Calculated properties

MACE-MPA-0 (machine-learned potential) predicts that Sr2Rh4NiP3 (P-4m2) has an enthalpy of formation of -0.8 eV per atom.

rev-vdW-DF2 gives SnHf4S7Se3 (P3m1) an enthalpy of formation of -1.4 eV per atom.

HSE predicts that TlSrBa2O (P4/mmm) has an enthalpy of formation of -1.3 eV per atom.

r²SCAN gives La4Eu4Sb3As (Amm2) an enthalpy of formation of -1.1 eV per atom.

GGA-PBEsol gives Zn2Hg3Mg2Se7 (R3m) an enthalpy of formation of -0.6 eV per atom.

PET-OMAD-S (machine-learned potential) gives Nb4WSe10 (R3m) (remark: doubtful: it includes the strain energy of another functional's geometry) an enthalpy of formation of -0.8 eV per atom.

MS-B86bl gives Ga3B4N4P3 (R3m) (remark: doubtful: it includes the strain energy of another functional's geometry) an enthalpy of formation of -0.1 eV per atom.

HSE predicts that Rh3CoSb4S4 (R3) has an enthalpy of formation of -0.7 eV per atom.

mBEEF gives K2AgCuTe2 (P-6m2) an enthalpy of formation of -0.7 eV per atom.

SevenNet-l3i5+D3(BJ) (machine-learned potential) gives Al2Tl2Se3Te (Pm) an enthalpy of formation of -0.4 eV per atom.

r2SCAN+D3(BJ) predicts that TiZrS3Se (Cm) has an enthalpy of formation of -1.6 eV per atom.

LDA predicts that Cd4SSe2Te (P-4m2) (remark: doubtful: it includes the strain energy of another functional's geometry) has an enthalpy of formation of -0.5 eV per atom.

MS2 gives Mo2WSi2C5 (P3m1) (remark: doubtful: it includes the strain energy of another functional's geometry) an enthalpy of formation of 0.4 eV per atom.

r²SCAN gives KVBr6 (F-43m) an enthalpy of formation of -1.2 eV per atom.

rev-vdW-DF2 predicts that MgGeIn2O5 (P3m1) has an enthalpy of formation of -1.7 eV per atom.

r²SCAN predicts that NaLiNb2Se4 (P-3m1) has an enthalpy of formation of -1.2 eV per atom.